DFT results

At the r2SCAN+SOC level, a S substitutional on P (S_P) (8-fold site) in triclinic Cu2 La2 P3 in P-1 (substituted fraction x = 1/12) shows a density of states within about 0.4 eV of the Fermi level of 0.278 states/eV per atom. According to HSEsol, the (100) surface of Ti2Ge in P4/nmm (11.0 Å film) has a work function of 3.89 eV. According to DFT-r2SCAN, a neutral Se vacancy (site 1 of 3) in Ag2MnSbSe4 in Pmn21 (32-atom cell, from the pure elements) has a defect formation energy of 0.63 eV. According to DFT-r2SCAN, neutral antisite Ga on the Al sublattice (Ga_Al) (site 3 of 3) in monoclinic Al3 Ga2 In3 P8 in Pm (32-site supercell) has a mean outward shift of the defect site's first shell of neighbours of 0.001 Å and a largest shift of a host atom of 0.004 Å. At the r2SCAN+SOC level, Y4Po3Te in Pm-3m shows a volume of 31.2 Å³ per atom. According to DFT-HSE06, the orthorhombic Al1 As1 Ga1 N1 (110) surface in P2221 (film 10.7 angstroms in thickness) has an electron affinity of 4.45 eV. According to DFT-PBEsol, neutral antisite Al on the Ce sublattice (Al_Ce) in tetragonal CePdAl3 (25-site supercell) (remark: doubtful) has a net spin moment of the cell of 1.072 μB. At the r2SCAN+SOC level, a Si substitutional on Al (Si_Al) (next to 6 Al, 2 Ir and 5 Pd) in rhombohedral Al4 Ir1 Pd3 in R3 (substituted fraction x = 1/16) (remark: doubtful: it includes the strain energy of another functional's geometry) shows a substitution energy of 0.49 eV. According to DFT (LDA), a Bi substitutional on Si (Bi_Si) (4-fold site) in orthorhombic Al1 Ni4 Si3 Y2 in C222 (substituted fraction x = 1/9) (remark: doubtful: it includes the strain energy of another functional's geometry) has a substitution energy of 1.96 eV. According to rev-vdW-DF2, a neutral interstitial He atom (He_i) in tetragonal Ag2 La1 O4 in I41/a (28-site supercell, all Δμ = 0 relative to the elemental phases) (remark: doubtful: it includes the strain energy of another functional's geometry) has a defect formation energy of 2.16 eV. According to DFT-r2SCAN, the orthorhombic F6 Pb2 Sr1 (100) surface in Immm (film 8.3 angstroms in thickness) has a calculated band gap of 5.21 eV. According to DFT-HSE06, a (001)-oriented film of Ag1 Mg6 Pt5 (t_film ≈ 14 Å, surface ∥ parent {101}_tet, Cd replacing the outermost Mg) has a work function of 4.46 eV.